Simulation summary

ordered inverse spinel TiZn₂O₄, Te replacing Zn (Te_Zn) (6-fold site), 1 in 8 by DFT (r2SCAN) → substitution energy 5.77 eV
MnNbAs (space group P6̄2m), (101̄0) slab, 16.7 Å film by HSE12s (remark: not the ground state; doubtful) → work function 3.91 eV
Pd₄YSb₂ (space group P4₂/mnm) by SevenNet-0 (machine-learned potential) (remark: without LO-TO splitting) → top optical phonon 186 cm⁻¹
kesterite ZnCu₂GeTe₄, Ag replacing Zn (Ag_Zn), 1 in 5 by DFT (r2SCAN) → lattice constant a 6.027 Å, lattice constant c 12.02 Å, mean distance from the doped site to its 4 nearest neighbours 2.722 Å, change in volume per atom 0.395 %
NbV₃Ta₃ (space group R3̄) by DFT (r2SCAN) → density of states within about 0.4 eV of the Fermi level 1.492 states/eV per atom, energy of mixing from Ta6Nb and V6Nb in the R-3 structure 17.57 meV/atom
ordered MoS₁.₂₅Te₀.₇₅ (space group Pm), neutral S self-interstitial (Sᵢ), 24-atom cell, from the pure elements by rev-vdW-DF2 (remark: doubtful: it includes the strain energy of another functional's geometry) → defect formation energy 0.68 eV
Cs3RbAg2PAs (space group Pm) by HLE16 → hole mass (harmonic mean over directions) 2.439 m_e
chalcopyrite MgSiAs2 (space group I-42d), Zn substituting for Si, 1 in 10 by hybrid DFT (HSE06) → substitution energy 2.02 eV
Zn₃Ti, (0001) slab, about 8 Å thick, with Pt for the outermost Zn by SCAN+rVV10 → density of states within about 0.2 eV of the Fermi level 0.540 states/eV per atom
TiSiO4 (space group P-421m), (100) surface, 10.9 Å film by HSE12 → ionization potential 9.16 eV
SrO₂ (space group Immm), (010) slab, 10.9 Å film by r2SCAN+rVV10 → electron affinity 2.10 eV
InY₄S₃ (space group I4/mmm) by DFT (PBEsol) → density of states within about 0.4 eV of the Fermi level 0.299 states/eV per atom, shear modulus (Hill average) 47.79 GPa, Young's modulus (Hill average) 120.1 GPa, elastic constant C11 197.7 GPa, elastic constant C12 25.42 GPa, elastic constant C13 20.87 GPa